Simulation summary

Formula; Space group; System; Theory; Remark; Result
non-crystalline InGaZnO4 formed by cooling at 270 kelvin per picosecond; -; "In atom (with a share of the trapped electrons; neighbours O at 2.22, 2.25, 2.25, 2.28 and 2.30 Å; nearest metal Ga at 2.92 Å; 1.92 Å from the defect) at an O vacancy (charge 0; the missing O was bonded to 1 In, 1 Ga and 2 Zn; nearest metals Ga at 1.5 Å, In at 1.9 Å, Zn at 2.2 Å, Zn at 2.5 Å and In at 3.5 Å)"; HSE06 ΔSCF on r²SCAN geometries; "not checked against measurements; a learned potential made the glass"; core-level In 3d binding-energy shift (relative to its element's mean in the defect-free film) -0.19 eV
amorphous oxide with a metal composition of In:Ga:Zn = 5:1:3; -; "O atom (of a hydroxyl; neighbours In at 2.18 Å (which has 6 O), Zn at 2.20 Å (6 O), In at 2.25 Å (6 O); H at 0.978 Å; 0.98 Å from the defect) at interstitial H (charge +1; as a hydroxyl; nearest metals In at 2.6 Å, Zn at 2.6 Å, In at 2.6 Å, In at 2.6 Å and In at 2.7 Å)"; HSE06 on r²SCAN geometries; "such values missed their lab check; a learned potential made the glass"; "quadrupole coupling C_Q of ¹⁷O -4.99 MHz; field-gradient asymmetry η 0.16"
BF3 on the bare ruthenium (0001) surface; -; coverage 0.99 per nm², intact; rev-vdW-DF2; the same calculation in r2SCAN+rVV10 missed its lab check; adsorption energy (negative if bound) -0.08 eV
HfO2, tetragonal, S.G. P42/nmc, 6.25% of cation sites occupied by Ce; -; clamped to the polar phase's (111) plane at -2% biaxial strain, in its own lowest orientation, one quasi-random Hf30Ce2O64 cell; r²SCAN+rVV10; "not checked against measurements; the tetragonal cell is distorted, and is tetragonal only on average"; theoretical band gap (counting any defect levels) 2.46 eV
otherwise Cl-terminated Si(001)-2×1; -; band of the Si-H stretch of SiH bonded to three Si (one mode per cell) at the reacting site after the step H2Se(g) → SeH* + H* (at the two atoms of one dimer (bare Si and bare Si)), 2.4 nm² cell; r²SCAN+rVV10; the product may have lower forms; "harmonic wavenumber 2187 cm-1; anharmonic wavenumber (Morse estimate) 2108 cm-1; harmonic wavenumber with D in place of H 1573 cm-1"
gaseous bis(1-dimethylamino-2-methyl-2-propoxo)germanium (Ge(dmamp)2); -; "C atom (bonded to 3 H and C; the higher in binding energy of 2 such; one of 2 alike), isolated molecule"; PBEsol ΔSCF on r²SCAN+rVV10 geometries; -; "core-level C 1s binding energy (from the vacuum level, calibrated to one measured line) 289.94 eV; core-level C 1s binding-energy shift (relative to C bonded to 4 H in gaseous CH4) -0.90 eV"
alpha-quartz SiO2; P3221; N on O's site, charge 0, spin 1/2, about C1 symmetry, nucleus: O with 2 Si at 1.61 Å, 2.69 Å from the atom with the most spin, the lower in isotropic coupling's size of 2 such; r²SCAN on HSE06 geometries; in a test radical the isotropic part was over 25% off the all-electron value; "isotropic ¹⁷O hyperfine coupling a -2.37 MHz; axial ¹⁷O hyperfine coupling b (A∥ = a + 2b) -1.32 MHz"
isolated slab of 6 cation layers cut parallel to the (001) plane of β-Ga2O3 (space group C2/m); -; indexed on a 12.2 × 3.0 × 5.8 Å cell, 2×1 cell, with 4 H2O taken up on each face per 37 Å² cell; r²SCAN+rVV10; not checked against measurements; "mean cation Bader charge in cation layer 1 (counted from the surface, mean of both faces) 1.95 e; mean cation Bader charge in cation layer 2 (counted from the surface, mean of both faces) 1.96 e; mean cation Bader charge in cation layer 3 (counted from the surface, mean of both faces) 1.95 e"
clean TiSi2(001) with the C54 structure; -; full inhibitor layer of butanal (bound by butanal → C4H7O* + H*), 1.57 nm² cell, 3.8 molecules per nm²; RPBE//r²SCAN+rVV10; "r2SCAN+rVV10 missed its lab check on layers' densities and losses; the slab has a lower form"; "mean reaction energy per molecule -0.01 eV; reaction energy of putting back the most weakly held molecule 0.97 eV"
cubic perovskite SrTiO3; -; tungsten substituting for titanium; r2SCAN; -; Bader charge of the W atom (defect charge +2) 3.15 e
β-Si3N4; -; diffusion of interstitial oxygen, path: the lowest for long-range travel along one line, charge -2; PBEsol; "a rival form or path lies close; not checked against measurements"; "lowest principal value of the saddle's elastic dipole less the ground state's orientation average (positive if it expands the crystal) -8.6 eV; middle principal value of the saddle's elastic dipole less the ground state's orientation average (positive if it expands the crystal) -2.1 eV; highest principal value of the saddle's elastic dipole less the ground state's orientation average (positive if it expands the crystal) 1.4 eV"
the reaction 1/2 IrAl(s) + Al(CH3)3(g) → 1/2 IrAl3(s) + 3/4 C(s) + 9/4 CH4(g); -; -; optB88-vdW//rev-vdW-DF2; this method missed its lab check, putting depositions too far uphill; "electronic reaction energy -1.52 eV; reaction free energy with each gas at 1 bar (200 °C) -1.87 eV; reaction free energy with each gas at 1 bar (300 °C) -1.94 eV; reaction free energy with each gas at 1 bar (400 °C) -2.01 eV"
amorphous oxide with a metal composition of In:Ga:Zn = 1:4:1; -; "O vacancy holding two H (charge +1; as H2; the missing O was bonded to 1 In and 2 Ga; nearest metals Ga at 2.1 Å, In at 2.5 Å, Ga at 2.6 Å, Ga at 2.9 Å and Ga at 3.4 Å)"; HSE06 on r²SCAN geometries; "not checked against measurements; a learned potential made the glass; this form is never the stable one in HSE06"; "standard deviation of the whole ESR pattern from In, Ga and H hyperfine splittings 62.8 mT; standard deviation of the whole ESR pattern from In, Ga and H hyperfine splittings (without the nucleus that adds most) 25.4 mT; participation ratio of the spin (as a share of a cell of about 170 atoms) 0.040"
amorphous In-Ga-Zn oxide (In:Ga:Zn = 4:1:1); -; "O atom (bonded to 2 In, 1 Ga and 1 Zn; 3.45 Å from the defect) at an O vacancy (charge 0; the missing O was bonded to 3 In and 1 Zn; nearest metals In at 1.9 Å, In at 2.0 Å, In at 2.4 Å, Zn at 2.7 Å and Ga at 3.6 Å)"; r2SCAN; "not checked against measurements; a learned potential made the glass; it may ionize in a larger cell; with the core hole its sign may differ"; "initial-state O 1s binding-energy shift (relative to its element's mean in the defect-free film) 0.36 eV; initial-state O 1s binding-energy shift (relative to the same atom without the defect) 0.00 eV"
4H-SiC; P63mc; vacancy of C next to a vacancy of C, 4H polytype, charge +2, on the C site with 4 Si at 1.89 Å and the C site with 4 Si at 1.88 to 1.90 Å, atom: Si with 2 C at 1.94 Å and 1 Si at 2.40 Å, 1.4 Å from the defect; HSE06 ΔSCF on r²SCAN geometries; "such values missed their lab check; the frozen core may make Si's shifts 10 to 20% too large"; "core-level Si 2p binding-energy shift (relative to the same site in the perfect crystal) 0.35 eV; core-level Si 2p binding-energy shift (relative to the mean over Si's sites in the perfect crystal) 0.37 eV"
amorphous oxide with a metal composition of In:Ga:Zn = 2:1:1; -; In atom (bonded to 6 O at 2.14 to 2.27 Å), defect-free, quenched sample 6; LAK on r²SCAN geometries; "such values missed their lab check, which had only other elements; a learned potential made the glass"; quadrupole coupling C_Q of ¹¹⁵In 97 MHz
gas-phase DEA reaction SiBr2I + e⁻ → SiBr2 + I⁻; -; -; ωB97M-V//ωB97X-D3(BJ); not checked against measurements; thermochemical threshold energy at 0 K -1.68 eV
hydroxylated (-111) surface of monoclinic ZrO2, with 4.5 bridging OH groups per nm²; -; "MoO2Cl2 adsorbed on a full inhibitor layer of butylphosphonic acid (bound by BuPO3H2 + OH* → PC4H10O3* + H2O; 4.5 per nm²), less one molecule per cell,, 1.33 nm² cell"; transition-state theory on HSE06-D3(BJ)//r²SCAN+rVV10; "not checked against measurements; the reference layer relaxed to a lower form; with estimated vibrations"; "Arrhenius activation energy of molecular desorption (400 °C) 0.95 eV; log10 of the rate constant of molecular desorption in s⁻¹ (250 °C) 9.5; log10 of the rate constant of molecular desorption in s⁻¹ (400 °C) 11.5; log10 of the rate constant of molecular desorption in s⁻¹ (550 °C) 12.8"
Pt; No. 225; (111) cleavage with Cu replacing Pt atoms at the fracture plane, 3.72 Cu per nm² or 1 per 4 primitive cells of the plane, neutral cell, cut between atomic planes 2.27 Å apart; r2SCAN; "this method missed its lab check; a lower, probably false magnetic state was set aside"; "change in the relaxed work of separation per Cu atom (its segregation energy from the crystal to the new surface, negative if it embrittles) 0.43 eV; relative change in the relaxed work of separation (from the pure crystal's) 7.5 %"
wurtzite AlN with Mg on 16.7% of the cation sites and Hf on 16.7% of the cation sites; -; (0001) film at +2% biaxial strain, one quasi-random Al32Mg8Hf8N48 cell; r²SCAN+rVV10; this method missed its lab check; electromechanical coupling kt² 31.2 %
hydrogenated silicon-rich silicon nitride (SRN, a-SiN:H, H atomic fraction 13%) represented by Si52N56H16; -; reaction Si-N + NH3 → Si-NH2 + H-N of one molecule with one Si-N bond, at one 1.75 Å bond picked for a low transition state, with the attacked Si bonded to 3 N and 1 Si, and the leaving N to 1 H and 2 Si at angles of 109° and 123° to the bond; rev-vdW-DF2 on r²SCAN+rVV10 geometries; "the same calculation in r2SCAN+rVV10 missed its lab check on reaction energies; the glass is a bond-switching model; the attacked bond doesn't fully break"; reaction energy (from the free gas and the empty glass, negative if favourable) -0.34 eV
extra O atom at an interstitial site near the amorphous Al2O3/amorphous InGaZnO4 interface; -; 2.3 Å into the amorphous Al2O3 from interface 1, bonded to 1 Al + 1 In + 1 O at charge +1, bonded to 2 Al + 1 In at charge -2; r2SCAN; "one site in one model; shallow levels aren't counted; includes a wider rearrangement of the stack; the defect moves or rebonds away from this site"; "stable charge with the Fermi level at the VBM of amorphous InGaZnO4 1 e; stable charge with the Fermi level at the CBM of amorphous InGaZnO4 -2 e"
gas-phase reaction HfCl4 + Si(NH2)(OSiH3)3 → Hf(NHSi(OSiH3)3)Cl3 + HCl; -; "second reactant: a molecular model of an amino group on oxide; surface modeled: silicon oxynitride"; PW6B95-D3(BJ)//ωB97X-D3(BJ); "not checked against measurements; the pair has a much lower bound form, so the molecule may stay on the site instead; the new group bends back onto the metal, which a surface may not allow"; reaction enthalpy at 298 K 20.6 kJ/mol
H-transfer step from adsorbed NH3 to the W(110) surface, NH3* → NH2* + H*; -; -; r²SCAN+rVV10//rev-vdW-DF2; the same calculation in rev-vdW-DF2 missed its lab check; "activation barrier from the adsorbed reactant 0.85 eV; energy of the transition state relative to the gas-phase reactant -0.48 eV"